Simulation summary

Crystal	Symmetry	Theory	Result
Sr4As2O	No. 139	r²SCAN+rVV10	elastic constant (C11) 118 GPa; elastic constant (C12) 19.0 GPa; elastic constant (C13) 25.9 GPa; elastic constant (C33) 101 GPa; elastic constant (C44) 32.3 GPa; elastic constant (C66) 33.3 GPa
Hf3NbZn12	P4/mmm	DFT (r2SCAN)	interband ε2 (3 eV) 11; interband ε2 (5 eV) 13
Ba2GeS4	P21/m	r²SCAN+rVV10	elastic constant (C11) 57.9 GPa; elastic constant (C12) 15.7 GPa; elastic constant (C13) 28.7 GPa; elastic constant (C22) 69.6 GPa; elastic constant (C23) 19.6 GPa; elastic constant (C33) 67.1 GPa
Ga4Ir2RuCa	No. 166	DFT (r2SCAN)	plasma frequency 3.85 eV; rms Fermi velocity 5.16 ×10⁵ m/s; resistivity times mean free path 20.1 ×10⁻¹⁶ Ω m²; lowest plasma frequency 1.47 eV; highest plasma frequency 4.60 eV; resistivity times mean free path along best axis 14.9 ×10⁻¹⁶ Ω m²